First-principles data

crystal, space group, system, expt., method, result
In2Ga2SSe3, Pm, -3.6% biaxial strain in the (001) plane, -, HSE06+D3, lattice parameter a 6.435 Å; cell length b 3.687 Å; lattice parameter c 8.785 Å; ρ 5.240 g cm⁻³; mean nearest-neighbor separation 2.425 Å; minimum distance from S to its nearest neighbors 2.328 Å
La4AsTe3, "R-3m, #166", -, -, DFT-r2SCAN, lattice parameter a 4.504 Å; lattice parameter c 45.12 Å; ρ 6.369 g cm⁻³; mean nearest-neighbor separation 3.170 Å
Cu2MoSe4, Fmm2, -, -, r2SCAN+rVV10, lattice parameter a 7.793 Å; cell length b 7.797 Å; lattice parameter c 10.73 Å; ρ 5.489 g cm⁻³; mean nearest-neighbor separation 2.376 Å
GeSi3, Pmmn, -, -, DFT-r2SCAN, lattice parameter a 3.884 Å; cell length b 7.765 Å; lattice parameter c 5.488 Å; ρ 3.148 g cm⁻³; mean nearest-neighbor separation 2.361 Å
Na2GaI3, "C2/m, #12", Immm order, -, DFT-HSE06, lattice parameter a 8.026 Å; cell length b 13.92 Å; lattice parameter c 4.626 Å; ρ 3.904 g cm⁻³; mean nearest-neighbor separation 3.251 Å
Ge2SeTe, -, sheet, -, DFT-PBEsol, lattice parameter a 4.049 Å; cell length b 4.185 Å; mean nearest-neighbor separation 2.597 Å; out-of-plane distance between the outermost atoms 2.846 Å; minimum distance from Se to its nearest neighbors 2.494 Å; maximum first-shell Se–neighbour separation r_max 2.683 Å
Ir4CoAl5, "P4/mmm, #123", +2.4% biaxial strain in the (001) plane, -, DFT-r2SCAN, lattice parameter a 3.041 Å; lattice parameter c 14.54 Å; ρ 11.89 g cm⁻³; mean nearest-neighbor separation 2.580 Å; minimum distance from Ir to its nearest neighbors 2.601 Å; maximum first-shell Ir–neighbour separation r_max 3.041 Å
In3Al2N3P2, Cm, -, -, DFT-r2SCAN, lattice parameter a 18.57 Å; cell length b 3.609 Å; lattice parameter c 5.136 Å; ρ 4.995 g cm⁻³; mean nearest-neighbor separation 2.091 Å; β (conventional cell) 104.0 degrees
Y3Pt2In3, "P-62m, #189", -, -, DFT-PBEsol, lattice parameter a 7.619 Å; lattice parameter c 3.593 Å; ρ 9.205 g cm⁻³; mean nearest-neighbor separation 2.940 Å
Gd3Zr2AlSn3, P63/mcm, -, -, PBE+U, lattice parameter a 9.175 Å; lattice parameter c 6.202 Å
Sr3Pb3N2Bi2, P-3m1, at 3 GPa, -, DFT-r2SCAN, lattice parameter a 6.998 Å; lattice parameter c 12.40 Å; ρ 8.402 g cm⁻³; mean nearest-neighbor separation 2.657 Å; minimum distance from Sr to its nearest neighbors 2.491 Å; maximum first-shell Sr–neighbour separation r_max 2.543 Å
Ti3MoAl2, "P-3m1, #164", -, -, DFT-r2SCAN, lattice parameter a 4.480 Å; lattice parameter c 5.514 Å; ρ 5.087 g cm⁻³; mean nearest-neighbor separation 2.692 Å
Mg2Cd3ZnS6, "P2/m, #10", -2% uniaxial strain along [001], -, DFT-r2SCAN, lattice parameter a 6.580 Å; cell length b 3.799 Å; lattice parameter c 9.110 Å; ρ 4.694 g cm⁻³; mean nearest-neighbor separation 2.559 Å; minimum distance from Cd to its nearest neighbors 2.594 Å
CoPdNi, "Imm2, #44", -0.8% biaxial strain in the (001) plane, -, DFT-PBEsol, lattice parameter a 2.569 Å; cell length b 3.510 Å; lattice parameter c 7.861 Å; ρ 10.50 g cm⁻³; mean nearest-neighbor separation 2.492 Å; minimum distance from Co to its nearest neighbors 2.467 Å
Ba2TaMoO6, "Fm-3m, #225", at 10 GPa, -, DFT-PBEsol, "lattice parameter a 7.967 Å; ρ 8.506 g cm⁻³; mean nearest-neighbor separation 2.155 Å; ⟨d_NN⟩ (Ta site, 6-fold coordination) 1.988 Å"
CuRh5Al9, R3, -, -, DFT-r2SCAN, lattice parameter a 7.191 Å; lattice parameter c 15.29 Å; ρ 5.972 g cm⁻³; mean nearest-neighbor separation 2.496 Å; minimum distance from Cu to its nearest neighbors 2.534 Å; maximum first-shell Cu–neighbour separation r_max 2.797 Å
Y2PdZnO6, R-3, -, -, DFT-HSE06, lattice parameter a 5.559 Å; lattice parameter c 13.18 Å; ρ 6.293 g cm⁻³; mean nearest-neighbor separation 2.036 Å
C2Si3, "Imma, #74", at 3 GPa, -, DFT-r2SCAN, lattice parameter a 3.157 Å; cell length b 3.191 Å; lattice parameter c 23.95 Å; ρ 2.980 g cm⁻³; mean nearest-neighbor separation 1.880 Å; minimum distance from Si to its nearest neighbors 1.885 Å
cubic CaSiO3 perovskite, "Pm-3m, #221", at 9 GPa, "CaSiO3 (perovskite, Pm-3m) at ambient pressure: density = 4.25 g/cm³", DFT-HSE06, lattice parameter a 3.529 Å; ρ 4.388 g cm⁻³; mean nearest-neighbor separation 1.911 Å; minimum distance from O to its nearest neighbors 1.765 Å; maximum first-shell O–neighbour separation r_max 1.765 Å; ΔV/V_0 -3.373 %
Sr, "Im-3m, #229", +0.75% biaxial strain in the (111) plane, "unstrained Sr (γ, bcc, Im-3m): density = 2.52 g/cm³ (high-temperature phase, actual measurement temperature unclear); unstrained Sr (γ, cI2, Im-3m): a = 4.87 Å (above 605 °C)", DFT-r2SCAN, lattice parameter a 4.833 Å; ρ 2.578 g cm⁻³; mean nearest-neighbor separation 4.160 Å; minimum distance from Sr to its nearest neighbors 4.160 Å; maximum first-shell Sr–neighbour separation r_max 4.194 Å; lattice strain perpendicular to the (111) planes -0.177 %
TiMnO3, R3c, at 5 GPa, "TiMnO3 (LiNbO3 structure (TiMnO3 II), R3c) at ambient pressure: a = 5.205, c = 13.7 Å; TiMnO3 (LiNbO3 structure (TiMnO3-II), R3c) at ambient pressure: density = 4.68 g/cm³", DFT-r2SCAN, lattice parameter a 5.139 Å; lattice parameter c 13.64 Å; ρ 4.816 g cm⁻³; mean nearest-neighbor separation 1.909 Å; minimum distance from O to its nearest neighbors 1.869 Å; maximum first-shell O–neighbour separation r_max 2.231 Å
MgAgZn2Te4, Ama2, -, -, DFT-r2SCAN, lattice parameter a 8.750 Å; cell length b 8.966 Å; lattice parameter c 12.44 Å; ρ 5.265 g cm⁻³; mean nearest-neighbor separation 2.667 Å
Mo6Al7, "R-3m, #166", -, -, DFT-r2SCAN, lattice parameter a 5.025 Å; lattice parameter c 26.41 Å; ρ 6.594 g cm⁻³; mean nearest-neighbor separation 2.547 Å; minimum distance from Mo to its nearest neighbors 2.490 Å; maximum first-shell Mo–neighbour separation r_max 3.159 Å
SnSi5Ge6, "C222, #21", -, -, DFT-r2SCAN, lattice parameter a 5.636 Å; cell length b 16.90 Å; lattice parameter c 5.637 Å; ρ 4.298 g cm⁻³; mean nearest-neighbor separation 2.422 Å